TASK run on LiNbO2 (P63/mmc), -2.4% uniaxial strain along [11-20] finished: hole mass (harmonic mean over directions) = 0.674 m_e
r2SCAN run on YScN₂ (C2/m, no. 12) finished: hole mass (harmonic mean over directions) = 0.373 m_e
vdW-DF-cx run on ZrMo₂O₈ (C2/m, no. 12), +1.6% uniaxial strain along [001], other dimensions held finished: hole mass (harmonic mean over directions) = 2.241 m_e
r2SCAN run on Cd₃SbBr₃ (Pm, no. 6) finished: hole mass (harmonic mean over directions) = 0.248 m_e, shear modulus (Hill average) = 5.61 GPa, Young's modulus (Hill average) = 14.53 GPa, Poisson's ratio (Hill average) = 0.296, longitudinal speed of sound in a polycrystal = 2.062 km/s
r²SCAN+rVV10 run on RbK₂Cu₃P₂ (R3̄m, no. 166), +2.25% uniaxial strain along [11-20], other dimensions held finished: hole mass (harmonic mean over directions) = 0.778 m_e, energy relative to the unstrained cell = 1.813 meV/atom, uniaxial stress, positive in tension = 1.088 GPa
rev-vdW-DF2 run on PtS2 (P63mc) finished: hole mass (harmonic mean over directions) = 1.436 m_e, shear modulus (Hill average) = 29.40 GPa, Young's modulus (Hill average) = 73.86 GPa, elastic constant C11 = 174.1 GPa, elastic constant C12 = 62.53 GPa
PBEsol run on CaGa2Se2Te2 (Cccm), +1.2% biaxial strain in the (001) plane finished: hole mass (harmonic mean over directions) = 0.520 m_e, energy relative to the unstrained cell = 1.992 meV/atom, mean in-plane stress, positive in tension = 0.947 GPa
PBEsol+D3(BJ) run on Ca₂SnO₄ (Pbam, no. 55) (remark: doubtful) finished: hole mass (harmonic mean over directions) = 1.584 m_e
TPSS run on MgSiO3 post-perovskite (Cmcm) (remark: doubtful) finished: hole mass (harmonic mean over directions) = 1.086 m_e
PBEsol run on KGaS₂ (C2, no. 5) (remark: doubtful) finished: hole mass (harmonic mean over directions) = 1.058 m_e
PBEsol run on ordered In₀.₅Al₀.₅P₀.₂₅As₀.₇₅ (P3m1, no. 156) finished: hole mass (harmonic mean over directions) = 0.145 m_e
r2SCAN run on Al2NP (Pmn21) (remark: doubtful) finished: hole mass (harmonic mean over directions) = 0.413 m_e
r²SCAN+rVV10 run on C₆H₁₀S₂ (P2₁/c, no. 14) finished: hole mass (harmonic mean over directions) = 1.467 m_e
HSE06+D3 run on ordered As₂Te₁.₅S₁.₅ (Cm, no. 8) (remark: doubtful) finished: hole mass (harmonic mean over directions) = 0.711 m_e
TM run on CS₁₄ (R3̄m, no. 166), at 0.5 GPa finished: hole mass (harmonic mean over directions) = 2.837 m_e
LDA run on POF (P2₁, no. 4), +3.6% uniaxial strain along [001], other dimensions held (remark: doubtful) finished: hole mass (harmonic mean over directions) = 1.303 m_e
GAM run on MgGeIn₂Ga₂O₈ (Cm, no. 8) finished: hole mass (harmonic mean over directions) = 1.998 m_e
TASK run on KLa₂NbO₆ (R3, no. 146) (remark: doubtful) finished: hole mass (harmonic mean over directions) = 3.869 m_e
PBEsol+D3(BJ) run on ordered Mg₀.₄Zn₀.₆S (I4̄m2, no. 119) finished: hole mass (harmonic mean over directions) = 0.495 m_e
rev-vdW-DF2 run on C₂N₂S₃ (Pnma, no. 62), at 4 GPa finished: hole mass (harmonic mean over directions) = 2.035 m_e
WC run on Hg2Mg3S4Se (R3m), +4.5% shear strain between [11-20] and [0001] finished: hole mass (harmonic mean over directions) = 0.278 m_e, energy relative to the unstrained cell = 1.836 meV/atom, shear stress = 0.531 GPa
BEEF-vdW run on ordered Cu₂ZnSi₀.₅Ge₀.₅S₄ (C2, no. 5), +3% uniaxial strain along [010], other dimensions held finished: hole mass (harmonic mean over directions) = 0.748 m_e
LDA run on Pb₄CdSe₃Te₂ (R3̄m, no. 166) finished: hole mass (harmonic mean over directions) = 0.224 m_e
vdW-DF-C09 run on RbNbCl₆ (C2/m, no. 12), on the lattice of RbVCl6 (remark: doubtful) finished: hole mass (harmonic mean over directions) = 0.984 m_e